DFT results

DFT (PBE) run on WC-type niobium mononitride, (11-20) surface plane, 4.4 Å film finished: surface energy = 2.91 J/m^2
HSE06@PBE run on stishovite (silicon dioxide) (space group P42/mnm), (1 0 0) surface plane, 12.7 Å film finished: electron affinity χ = 3.43 eV; vs experiment: SiO2 (amorphous): electron affinity 0.9 eV (300 K, approximate)
DFT (r2SCAN) run on rhombohedral Mo1 Re3 S4 Te4 (space group R3m), point defect Sb_Mo, 1 in 4 finished: energy of substitution = 2.92 eV
DFT (PBEsol) run on orthorhombic Co1 Li2 Ni1 O4 (space group Imma), point defect Si_Co, 1 in 4 finished: DOS near EF (about ±0.4 eV) = 0.248 states/eV per atom, spin polarisation near the Fermi level = 76.81 %, total spin moment per cell = 5.002 μB, maximum local spin moment = 0.977 μB
DFT (PBEsol) run on tetragonal hafnia, (1 0 0) surface plane, 10.8 Å film (remark: doubtful: it includes the strain energy of another functional's geometry) finished: surface energy = 1.19 J/m^2
PBE+D3(BJ) run on monoclinic Nb1 S2 Te2 W1 (space group Pm) (remark: doubtful) finished: DOS near EF (about ±0.4 eV) = 0.488 states/eV per atom
PW91 run on VSi2, (0001) film, about 8 Å thick, with W for the outermost V finished: WF = 4.38 eV
DFT (PBEsol) run on orthorhombic Au1 Pd1 Sn8 (space group C222), (0 1 0) surface plane, 17.6 Å film (remark: doubtful: it includes the strain energy of another functional's geometry) finished: surface energy = 0.51 J/m^2
DFT (PBE) run on trigonal Ag2 Li1 (space group P-3m1), point defect Cu_Li, 1 in 9 finished: unit-cell parameter a = 2.923 angstrom, c lattice constant = 6.845 angstrom, mean dopant-site bond length (CN = 12) = 2.805 angstrom, change in average atomic volume = -0.668 %
PET-MAD-S 1.6+D3(BJ) (machine-learned potential) run on ScAlB2N4 (space group Pm) finished: enthalpy of formation = -1.18 eV atom⁻¹
MACE-MPA-0 (machine-learned potential) run on tetragonal ordered Cd0.5Zn0.5S (space group P-4m2), point defect Au_Cd, under -1.5% of biaxial strain in the (001) plane, 1 in 8 finished: energy of substitution = 1.66 eV
DFT-LDA run on tetragonal Ni2 Pt1 (space group I4/mmm) (remark: doubtful) finished: magnetic moment per atom = 0.46 μ_B/atom
DFT (PBEsol) run on B1 titanium monocarbide finished: calculated density = 5.021 g cm⁻³, average nearest-neighbor distance = 2.147 angstrom, mean nearest-neighbour (NN) distance of carbon for a coordination number of 6 = 2.147 angstrom; vs experiment: density 4.93 g/cm³ (fcc)
PBE+D3 run on monoclinic ordered Mg0.5Cd0.5I2 (space group P21/m) finished: electron effective mass m* = 0.30 m₀
DFT (PBEsol) run on MnFeB2 (space group Pmn21), (100) surface, 8.9 Å film finished: surface energy = 3.53 J/m^2
DFT (r2SCAN) run on Mn1 Pt1 Se4, two-dimensional crystal finished: magnetic moment per atom = 0.50 μ_B/atom